{"formula": "GeSi3", "sg": "#115", "case": "iodine at the germanium position, an ordered alloy", "xc": "r2SCAN with HSE06 band edges", "remark": "this method missed its lab check", "lowest stable defect charge state [e]": 0.00}
{"formula": "gas-phase dissociative ionization e⁻ + AlMe2(iPr) → AlMe2⁺ + iPr + 2 e⁻", "xc": "B2GP-PLYP-D3(BJ)//ωB97X-D3(BJ)", "remark": "not checked against measurements", "thermodynamic energy threshold E_thr at 0 K [eV]": 9.10}
{"formula": "corundum (aluminium oxide)", "case": "lithium at the aluminum position", "xc": "r2SCAN", "net atomic charge of Li from Bader analysis, defect charge state -2 [e]": 0.89}
{"formula": "AlHf", "sg": "#63", "case": "interstitial chlorine atom", "xc": "RPBE", "remark": "not checked against measurements", "E_f − E_f,min for Cl sites, Hf-rich limit bounded by zero native defect formation energy [eV]": 1.47, "E_f − E_f,min for Cl sites, Al-rich limit bounded by zero native defect formation energy [eV]": 0.30, "formation energy relative to the most stable Cl site, at the midpoint of the chemical potential range [eV]": 0.88}
{"formula": "gas-phase reaction TiCp2Cl2 → TiCpCl2 + Cp", "xc": "a collision-limit estimate on PBE0-D3(BJ)", "remark": "not checked against measurements", "maximum possible log10 k∞ at 200 °C, k∞ in s⁻¹": -2.9, "maximum possible log10 k∞ at 300 °C, k∞ in s⁻¹": 1.3, "maximum possible log10 k∞ at 400 °C, k∞ in s⁻¹": 4.3}
{"formula": "B4 zinc(II) oxide", "case": "bismuth at the zinc position, in its lowest form at each charge", "xc": "DD-r2SCAN", "remark": "not checked against measurements", "lowest principal value of the force dipole tensor at defect charge q = +1, Fermi level at the top of the valence band (positive when it dilates the crystal) [eV]": 13.4, "median eigenvalue of Pij for q = +1 and EF = Ev (positive = lattice expansion) [eV]": 14.8, "highest elastic dipole principal value for the defect with charge +1, Fermi level at the top of the valence band (expansion positive) [eV]": 14.8}
{"formula": "clean Cu(111) surface versus an a-SiO2 surface with 4.1 OH groups per nm²", "case": "initial uptake of methoxo(methyl)bis(methylcyclopentadienyl)hafnium after the inhibitor butanethiol (100 Pa; a layer with a one-molecule gap in each cell wherever it stays), precursor at 10 Pa", "xc": "transition-state theory on optB88-vdW//r2SCAN+rVV10 (no better than guessing on published processes)", "remark": "r2SCAN+rVV10 missed its lab check on sticking probabilities; first steps on ideal surfaces, not a film's selectivity; one patch of a glass that a learned potential made; the reference surface relaxed to a lower form; the slab has a lower form; this approach missed its lab check on selectivity; uptake on Cu(111) is rough", "log10 of the relative uptake rate on Cu(111) versus SiO2 at 150 °C": -30.2}
{"formula": "the reaction CH3CH(CH3)NCH* + O* → CH3CH(CH3)NC* + OH* on Ni(111)", "xc": "harmonic transition-state theory on optB88-vdW//rev-vdW-DF2", "remark": "the same calculation in rev-vdW-DF2 missed its lab check on barriers", "base-10 logarithm of the per-site forward rate constant in s⁻¹ at 200 °C and unit coverages": 1.1, "base-10 logarithm of the per-site forward rate constant in s⁻¹ at 300 °C and unit coverages": 3.4, "base-10 logarithm of the per-site forward rate constant in s⁻¹ at 400 °C and unit coverages": 4.9, "log10 kb (s⁻¹ per site, unit coverages) at 300 °C": 1.8}